Calculated properties

According to DFT (LDA), CuAu-I Ga0.5Al0.5As (+3% uniaxial strain parallel to [100]) has an electron effective mass of 0.14 electron masses.